Simulation summary

hybrid DFT (HSE06) predicts that DySiS$_{3}$ (#148) (remark: 4f levels left out) has a calculated lowest direct bandgap of 2.20 eV.
r2SCAN+rVV10 gives RhOCl (#59) a net magnetization of 0.0 Bohr magnetons per atom.